Calculated properties

gaseous Si2Cl6, name: hexachlorodisilane (HCDS)
functional: r2SCAN-D4//ωB97X-D3(BJ)
remark: this method's mean absolute error is over its lab check's limit
vertical IE: 10.12 eV

β-Si3N4(0001) with 6.0 OH and 6.0 NH per nm², (2,4-dimethylpentadienyl)(ethylcyclopentadienyl)ruthenium adsorbed, 1.50 nm² cell
functional: rev-vdW-DF2//r2SCAN+rVV10
remark: not checked against measurements; the slab has a lower form
adsorption energy of the intact molecule, negative when bound: -0.87 eV

amorphous-phase InGaZnO$_4$, Zn atom (bonded to 4 O; 3.61 Å from the defect) at an O vacancy holding two H (charge 0; as two H on metals; the missing O was bonded to 2 Ga and 1 Zn; nearest metals Ga at 1.9 Å, Zn at 2.1 Å, Ga at 2.5 Å, Ga at 3.1 Å and Zn at 3.4 Å)
functional: r2SCAN
remark: not checked against measurements; a learned potential made the glass; with the core hole its sign may differ
initial-state Zn 1s core-level binding energy shift relative to the Zn average in the defect-free film: 0.40 eV
Zn 1s binding energy shift in the initial-state approximation, relative to the same atom without the defect: 0.22 eV

bare α-Al$_2$O$_3$ (0001) substrate, O atom (bonded to C and Si, and to Al of the surface) of intact adsorbed Si(OEt)4, adsorbate coverage of 0.73 per nm²
functional: r2SCAN+rVV10
length of the O–C bond: 1.50 Å
length of the O–Si bond: 1.68 Å
d(O–Al_surf): 1.91 Å
vertical offset Δz from the highest non-H atom of the pre-adsorption surface: 2.2 Å

aqueous hydrolysis of the silicon model compound Si(SiH$_3$)$_2$F-SiH$_3$ at the Si-Si bond, model with 3 extra explicit waters, reacting associatively in pure water
functional: ωB97M-V/SMD//B3LYP-D4
remark: this method missed its lab check
gas-phase electronic term ΔE‡_gas of the Gibbs energy of activation at 25 °C: 120.5 kJ/mol
continuum solvation contribution to the Gibbs energy of activation at 25 °C: -58.9 kJ/mol
ΔZPVE term in ΔG‡ (25 °C): -2.2 kJ/mol
ΔH$_{therm}$ contribution to ΔG‡(25 °C): -0.3 kJ/mol
entropic contribution (−TΔS‡) to the Gibbs free energy of activation at 25 °C: 42.9 kJ/mol

B + V system (two neutral atoms in free space), lowest-energy electronic solution found, vs. two non-interacting atoms
functional: scalar-relativistic Hartree-Fock
remark: not checked against measurements
E$_{int}$ at R = 0.8 Å: 57.55 eV
E$_{int}$ at R = 0.9 Å: 34.55 eV
E$_{int}$ at R = 1 Å: 21.42 eV
E$_{int}$ at R = 1.1 Å: 13.69 eV
E$_{int}$ at R = 1.2 Å: 9.191 eV
E$_{int}$ at R = 1.3 Å: 6.398 eV

Xe + Pt system (two neutral atoms in free space), projectile: Pt, target: Xe at rest, energy: lab frame, scattering: classical, potential: repulsive part, state: lowest found
functional: scalar-relativistic r2SCAN
remark: not checked against measurements
nuclear stopping cross-section ε$_n$ at an incident energy of 249 eV: 688 eV Å²
nuclear stopping cross-section ε$_n$ at an incident energy of 746 eV: 1390 eV Å²
nuclear stopping cross-section ε$_n$ at an incident energy of 2486 eV: 2710 eV Å²
nuclear stopping cross-section ε$_n$ at an incident energy of 7458 eV: 4550 eV Å²

HfO$_2$(-111) (monoclinic, chlorinated surface, 9.2 Cl/nm²), reaction Hf(CH3)2* + 2 Cl* → Hf vacancy + HfCl2(CH3)2(g) at a top Hf atom (originally bonded to 4 O and 3 Cl), 1.31 nm² slab cell
functional: rev-vdW-DF2//r2SCAN+rVV10
remark: not checked against measurements; includes the strain of a crowded layer; may include a rearrangement of the surface
desorption energy of the etching product: 1.35 eV

pristine (100) facet of Cu, ordered monolayer of the thiol C4H10S (R-SH → RS* + ½ H2, R = butyl), 4.51 molecules/nm², 2 per cell
functional: r2SCAN+rVV10 on rev-vdW-DF2 geometries
remark: not checked against measurements; without the metal adatoms that real thiolates bind
average reaction energy per adsorbate (uncoated surface and gas as reference, negative = favourable): -1.96 eV

second intermediate in the aqueous cleavage of the Si-Si bond of Si(AsH2)(SiH3)(OH)-SiH3 (a cluster model of silicon with arsenic) by OH⁻, 3 further explicit waters, etchant at 1 mol/L, associative path; at this point: with the bond broken and a new group on the center
functional: B3LYP-D4/C-PCM
Si–Si distance to the leaving group: 4.119 Å

an isolated pair of neutral S and Ag atoms, lowest electronic state found, relative to the separate atoms
functional: scalar-relativistic r2SCAN
remark: not checked against measurements
E$_{int}$ at R = 0.25 Å: 8055.1 eV
E$_{int}$ at R = 0.3 Å: 5354.6 eV
E$_{int}$ at R = 0.35 Å: 3714.7 eV
E$_{int}$ at R = 0.4 Å: 2597.1 eV
E$_{int}$ at R = 0.45 Å: 1862.1 eV
E$_{int}$ at R = 0.5 Å: 1371.8 eV

atomic hydrogen adsorbed on the clean (0001) facet of Ru, 0.99 adsorbates per nm²
functional: RPBE
remark: the same calculation in r2SCAN+rVV10 missed its lab check
adsorbate binding energy E$_b$ (more negative = stronger binding): -2.78 eV
adsorption energy with respect to 1/2 H$_2$(g): -0.49 eV